Q: What does r2SCAN-D4/SMD//B3LYP-D4 give for the NH3-assisted aqueous-phase reaction GeH2(OH)-GeH3 + H2O (Ge–Ge cleavage, Ge cluster model) (extra explicit waters: 3, etchant: 1 M, mechanism: associative) (remark: this method missed its lab check; in ωB97M-V/SMD it lies below a neighboring minimum, so is no barrier from that side)?
A: The free energy of TS1 (Ge–O formation with H transfer) relative to the isolated reactants at 25 °C is 38.7 kJ/mol.

Q: What does PBE0-D3(BJ)/SMD//B3LYP-D4 give for H2PO4⁻-induced cleavage of the Sn-O bond in the Sn(CH3)(OH)2-OSn(OH)2CH3 cluster model of a tin-oxo resist, in aqueous solution (microsolvated by 3 extra waters, 1 mol/L etchant, metal binds the entering ligand first) (remark: this method missed its lab check; includes the metal's uptake of water; the metal may hold too few waters; forms with a further bridge, which can be much lower, were left out)?
A: The Gibbs free energy of the first transition state (Sn-O bond formation) relative to the separated reactants at 25 °C is -2.9 kJ/mol, the ΔG(separated reactants → Int2) at 25 °C, with the bond still intact and a new ligand other than water on the metal is -32.9 kJ/mol and the Gibbs energy ΔG of the post-reactive complex relative to the reactants at infinite separation (25 °C) is -19.7 kJ/mol.

Task: estimate the ωB97M-V/C-PCM//B3LYP-D4 result for the aqueous cleavage of the Si-Ge bond of SiH2(GeH3)-GeH3 (a cluster model of SiGe) by water (2 further explicit waters, in pure water, direct path with no adduct) (remark: this method missed its lab check; no saddle was found, so a constrained structure stands in for it).
Answer: G_rel(TS1) for Si-O formation, Si-Ge scission and H transfer (T = 25 °C, separated reactants = 0) 146.1 kJ/mol

Task: estimate the PBE0-D3(BJ)/SMD//B3LYP-D4 result for the reaction in which H2O2 in water oxidizes the germanium–silicon bond of the SiGe model cluster Ge(SiH3)2(OH)-SiH3 (microsolvated by 3 additional H2O, c(etchant) = 1 mol/L, oxidation in multiple steps) (remark: this method missed its lab check; in ωB97M-V/SMD it lies below a neighboring minimum, so is no barrier from that side).
Answer: Gibbs activation energy ΔG‡ of TS1 measured from the separate reactants (2 H transfers with formation of the Si-O bond, 25 °C) 68.7 kJ/mol and ΔG(separated reactants → TS2) at 25 °C (H transfer) 68.7 kJ/mol

Q: What does ωB97M-V/C-PCM//B3LYP-D4 give for the aqueous cleavage of the Ge-O bond of Ge(OH)F2-OSiH3 (a cluster model of SiGe's oxide) by HF with H3O⁺ (3 further explicit waters, etchant at 1 mol/L, its parts already together, associative path) (remark: this method missed its lab check; in ωB97M-V/SMD it lies below a neighboring minimum, so is no barrier from that side)?
A: The free energy of TS1 (Ge–F formation with H transfer) relative to the isolated reactants at 25 °C is 36.7 kJ/mol and the G_rel of the 3rd TS (2 H transfers, T = 25 °C, separated reactants as reference) is -8.8 kJ/mol.

Q: What does r2SCAN-D4/SMD//B3LYP-D4 give for aqueous Si–N bond cleavage in Si(NHSiH3)2F-NHSiH3 (Si3N4 cluster model) by H2O with the assistance of H2SO4 (associative route in 1 M pre-associated etchant with 3 extra explicit solvent waters) (remark: this method missed its lab check; no saddle was found, so a constrained structure stands in for it)?
A: The Gibbs free energy of the first transition state (Si-O bond formation) relative to the separated reactants at 25 °C is 28.9 kJ/mol.

Task: estimate the ωB97M-V/SMD//B3LYP-D4 result for the aqueous cleavage of the Ge-Ge bond of GeH2-Ge on an edge of a ten-atom cage cut from germanium and capped with H, as on a (100) face (a cluster model of germanium) by F⁻ (explicit solvation by 3 extra waters, 1 molar etchant, direct channel, not via an adduct) (remark: this method missed its lab check; no saddle was found, so a constrained structure stands in for it).
Answer: TS1 Gibbs energy minus the sum of the isolated reactant Gibbs energies (Ge-F formation, Ge-Ge scission, T = 25 °C) 133.9 kJ/mol and Gibbs free energy of TS2 (Ge–O bond formation) relative to the separated reactants at 25 °C 134.3 kJ/mol

Task: estimate the LC-ωPBE-D3(BJ)/SMD//B3LYP-D4 result for the hydrolysis of the Si–O bond of Si(OH)F2-OH in aqueous solution (in neat water with 3 additional explicit waters, associative route) (remark: this method missed its lab check; the vibrations don't confirm a saddle).
Answer: Gibbs free energy of the first transition state (Si-O bond formation) relative to the separated reactants at 25 °C 30.7 kJ/mol and free energy of the Si–O bond-breaking transition state TS4 relative to the isolated reactants at 25 °C 30.4 kJ/mol

Task: estimate the LC-ωPBE-D3(BJ)/SMD//B3LYP-D4 result for the reaction of the silicon oxynitride model cluster SiF3-OSi(NH2)3 with H3PO4 in water to break the Si–O bond (extra explicit waters: 3, etchant: 1 M, mechanism: associative) (remark: this method missed its lab check; no saddle was found, so a constrained structure stands in for it).
Answer: Gibbs free energy of the first transition state (Si-O bond formation) relative to the separated reactants at 25 °C 0.5 kJ/mol

Q: What does PBE0-D3(BJ)/SMD//B3LYP-D4 give for the aqueous cleavage of the Si-N bond of Si(OH)3-NH2 (a cluster model of silicon nitride) by H3PO4 with H3O⁺ (3 further explicit waters, etchant at 1 mol/L, its parts already together, associative path) (remark: this method missed its lab check)?
A: The Gibbs free energy of the first transition state (Si-O bond formation) relative to the separated reactants at 25 °C is -5.9 kJ/mol, the free energy ΔG of the reaction intermediate referenced to infinitely separated reactants (adduct, 25 °C) is -35.8 kJ/mol and the relative Gibbs energy of TS2 (Si-N cleavage and H transfer, 25 °C, separated reactants = 0) is -11.7 kJ/mol.

Q: What does PBE0-D3(BJ)/SMD//B3LYP-D4 give for the aqueous cleavage of the Si-C bond of SiF3-CH2NH2 (a cluster model of a low-k film, as made or after a plasma) by F⁻ (3 further explicit waters, etchant at 1 mol/L, associative path) (remark: this method missed its lab check; no saddle was found, so a constrained structure stands in for it)?
A: The free energy of TS1 (Si–O formation with H transfer) relative to the isolated reactants at 25 °C is 42.5 kJ/mol.

Q: What does ωB97M-V/C-PCM//B3LYP-D4 give for the Si–Si bond of the Si cluster Si(SiH3)2F–SiH3 oxidized by aqueous CH3C(O)OOH in the presence of HF (nonconcerted oxidation, 3 additional explicit H₂O, 1 M preformed etchant complex) (remark: this method missed its lab check; in ωB97M-V/SMD it lies below a neighboring minimum, so is no barrier from that side)?
A: The free energy of TS1 (Si–O formation with H transfer) relative to the isolated reactants at 25 °C is 43.7 kJ/mol.

Task: estimate the ωB97M-V/SMD//B3LYP-D4 result for the aqueous oxidation of the Si-Si bond of Si(SiH3)3-SiH3 (a cluster model of silicon) by H2O2 with F⁻ (3 further explicit waters, etchant at 1 mol/L, its parts already together, multistep oxidation) (remark: this method missed its lab check; no saddle was found, so a constrained structure stands in for it).
Answer: TS1 Gibbs energy minus the sum of the isolated reactant Gibbs energies (Si-F formation, Si-Si scission, T = 25 °C) 51.7 kJ/mol

Task: estimate the LC-ωPBE-D3(BJ)/SMD//B3LYP-D4 result for the aqueous cleavage of the Si-H bond of Si(SiH3)(OH)2-H (a cluster model of silicon) by OH⁻ with N(CH3)4⁺ (3 further explicit waters, etchant at 1 mol/L, its parts already together, associative path) (remark: this method missed its lab check; no saddle was found, so a constrained structure stands in for it).
Answer: Gibbs free energy of the first transition state (Si-O bond formation) relative to the separated reactants at 25 °C 29.5 kJ/mol

Task: estimate the r2SCAN-D4/SMD//B3LYP-D4 result for the aqueous cleavage of the Ge-Ge bond of GeH(GeH3)(OH)-GeH3 (a cluster model of germanium) by water (helped by NH3) (3 further explicit waters, etchant at 1 mol/L, associative path) (remark: this method missed its lab check; in ωB97M-V/SMD it lies below a neighboring minimum, so is no barrier from that side).
Answer: free energy of TS1 (Ge–O formation with H transfer) relative to the isolated reactants at 25 °C 42.7 kJ/mol

Task: estimate the r2SCAN-D4/SMD//B3LYP-D4 result for the reaction SiH(OSiH3)2-SiH3 + OH⁻ (Si-Si cleavage, aqueous, Si native oxide cluster model) (extra explicit waters: 3, etchant: 1 M, mechanism: associative) (remark: this method missed its lab check).
Answer: free energy of TS1 (Si–O formation with H transfer) relative to the isolated reactants at 25 °C 31.1 kJ/mol

Q: What does PBE0-D3(BJ)/SMD//B3LYP-D4 give for aqueous Si–N bond cleavage in Si(NH2)3-NH2 (Si3N4 cluster model) by H2O with the assistance of H3PO4 (extra explicit waters: 3, etchant: 1 M, mechanism: associative) (remark: this method missed its lab check)?
A: The Gibbs free energy of the first transition state (Si-O bond formation) relative to the separated reactants at 25 °C is -3.8 kJ/mol, the ΔG(INT1, adduct) at 25 °C relative to separated reactants is -21.5 kJ/mol, the G_rel of intermediate 2 (adduct, 25 °C, reference: reactants at infinite separation) is -77.1 kJ/mol and the TS3 free energy referenced to the free reactants (H transfer, 25 °C) is -72.3 kJ/mol.

Q: What does ωB97M-V/C-PCM//B3LYP-D4 give for the aqueous cleavage of the Si-Si bond of SiF3-Si(SiH3)(GeH3)2 (a cluster model of SiGe) by F⁻ (3 further explicit waters, etchant at 1 mol/L, associative path) (remark: this method missed its lab check; no saddle was found, so a constrained structure stands in for it)?
A: The Gibbs free energy of the first transition state (Si-F bond formation) relative to the separated reactants at 25 °C is 33.9 kJ/mol.

Task: estimate the r2SCAN-D4/SMD//B3LYP-D4 result for cleavage of the boron–nitrogen bond of B(NH2)(OH)-NHB(NH2)2, a cluster model of BN, by water in aqueous solution (in neat water with 3 additional explicit waters, associative route) (remark: this method missed its lab check; in ωB97M-V/SMD it lies below a neighboring minimum, so is no barrier from that side).
Answer: Gibbs free energy of the first transition state (B-O bond formation) relative to the separated reactants at 25 °C 69.2 kJ/mol and TS3 free energy referenced to the free reactants (H transfer, 25 °C) 17.0 kJ/mol

Q: What does LC-ωPBE-D3(BJ)/SMD//B3LYP-D4 give for the aqueous cleavage of the Ge-Ge bond of GeH2-Ge on an edge of a ten-atom cage cut from germanium and capped with H, as on a (100) face (a cluster model of germanium) by water (3 further explicit waters, in pure water, direct path with no adduct) (remark: this method missed its lab check; no saddle was found, so a constrained structure stands in for it)?
A: The free energy of the first transition state (Ge–O bond formation, Ge–Ge bond breaking and hydrogen transfer) with respect to the isolated reactants at 25 °C is 189.1 kJ/mol.

Q: What does ωB97M-V/C-PCM//B3LYP-D4 give for Si–N bond cleavage by F⁻ in the silicon nitride cluster model SiF3-N(SiH3)2 in aqueous solution (microsolvated with 1 extra H2O, 1 mol·L⁻¹ etchant, associative (via adduct)) (remark: this method missed its lab check; in ωB97M-V/SMD it lies below a neighboring minimum, so is no barrier from that side; with so few waters the separated reactants lie too high, so the etchant seems too reactive)?
A: The Gibbs free energy of the first transition state (Si-F bond formation) relative to the separated reactants at 25 °C is 33.3 kJ/mol.

Task: estimate the r2SCAN-D4/SMD//B3LYP-D4 result for the aqueous cleavage of the Sn-O bond of Sn(CH3)(OH)2-OSn(OH)2CH3 (a cluster model of a tin-oxo resist) by two HF (1 M pre-complexed etchant, +3 explicit H2O, new metal-ligand bond forms first) (remark: this method missed its lab check; includes the metal's uptake of water; the metal may hold too few waters; forms with a further bridge, which can be much lower, were left out).
Answer: free energy of TS1 (Sn–F formation with H transfer) relative to the isolated reactants at 25 °C -24.5 kJ/mol, relative Gibbs energy of intermediate 1 (bond intact, new group other than H2O on the metal center, 25 °C, separated reactants = 0) -74.7 kJ/mol, ΔG(separated reactants → TS2) for Sn–F bond formation with transfer of H at 25 °C -57.5 kJ/mol, ΔG(separated reactants → Int2) at 25 °C, with the bond still intact and a new ligand other than water on the metal -96.7 kJ/mol and relative Gibbs energy of TS3 (Sn-O scission, 25 °C, separated reactants = 0) -59.7 kJ/mol

Task: estimate the ωB97M-V/SMD//B3LYP-D4 result for the aqueous oxidation of the Ge-Ge bond of Ge(OGeH3)3-GeH3 (a cluster model of germanium under its native oxide) by peracetic acid (microsolvated by 3 additional H2O, c(etchant) = 1 mol/L, oxidation in multiple steps) (remark: this method missed its lab check; a structure keeps a stray imaginary mode; the vibrations don't confirm a saddle).
Answer: Gibbs activation energy ΔG‡ of TS1 measured from the separate reactants (2 H transfers with formation of the Ge-O bond, 25 °C) 74.8 kJ/mol

Q: What does ωB97M-V/C-PCM//B3LYP-D4 give for Si–H bond cleavage in SiH(SiH3)F-H (Si cluster model) by H2O in aqueous solution (in neat water with 3 additional explicit waters, associative route) (remark: this method missed its lab check; in ωB97M-V/SMD it lies below a neighboring minimum, so is no barrier from that side)?
A: The Gibbs activation energy ΔG‡ of TS1 measured from the separate reactants (2 H transfers with formation of the Si-O bond, 25 °C) is 74.3 kJ/mol.